Calculated properties

Q: What does PET-MAD-S 1.6+D3(BJ) (machine-learned potential) give for InSiS$_3$ [P$\bar{3}$1m]?
A: The lowest optical phonon at the zone centre (negative if imaginary) is 59.55 cm⁻¹.

Q: What does r²SCAN give for ordered ZrIn$_{0.5}$Al$_{0.5}$ (100) [I$\bar{4}$m2] (film 8.3 angstroms in thickness)?
A: The mean distance to the nearest neighbour is 2.894 Å, the distance between the film's outermost nuclei is 6.648 Å and the shortest distance between two atoms is 2.833 Å.

Q: What does r²SCAN give for FeCoPtNi [I$\bar{4}$m2]?
A: The lattice constant a is 3.708 Å and the lattice constant c is 7.149 Å.

Q: What does r²SCAN give for TaVB$_4$ [P6/mmm]?
A: The volume is 8.4 Å³ per atom.

Q: What does r²SCAN give for a neutral Fr self-interstitial in Fr$_2$NbF$_6$ [P$\bar{3}$m1] (pure-element reservoirs, 27-atom supercell) (remark: doubtful: it includes the strain energy of another functional's geometry)?
A: The defect formation energy is 2.65 eV.

Q: What does r²SCAN+D3(BJ) give for a neutral Al-on-Ga antisite in GaAl5Sb6 [Pmm2] (48-atom cell, from the pure elements)?
A: The defect formation energy is -0.06 eV.

Task: estimate the GGA-PBEsol result for Ti$_2$Co$_3$NiSi$_4$ [C222].
Answer: volume 12.5 Å³ per atom

Q: What does HSE give for CaZnGe (11$\bar{2}$0) [P6$_3$/mmc] (film 8.5 angstroms in thickness)?
A: The calculated band gap is 0.59 eV.

Q: What does HSE12s give for a neutral Rh antisite on the Pd site in RhPd$_2$Cu$_5$ [I4/mmm] (32-atom simulation cell)?
A: The density of states within about 0.4 eV of the Fermi level is 0.399 states/eV per atom.

Q: What does HSE give for a neutral Br antisite on the Au site in Fr$_4$AuBr$_3$ [Cmmm] (32-atom simulation cell)?
A: The calculated widest gap near the Fermi level is 3.797 eV and the calculated gap between filled and empty levels is 3.797 eV.

Task: estimate the rVV10 result for a 2D slab of GeC [P2/m] (1-layer slab).
Answer: calculated band gap 0.00 eV

Task: estimate the GGA-PBEsol result for Y$_6$As$_5$Bi [C2/m].
Answer: density of states within about 0.4 eV of the Fermi level 0.155 states/eV per atom, shear modulus (Hill average) 48.72 GPa, Young's modulus (Hill average) 120.9 GPa, Poisson's ratio (Hill average) 0.241, longitudinal speed of sound in a polycrystal 4.783 km/s and transverse speed of sound in a polycrystal 2.794 km/s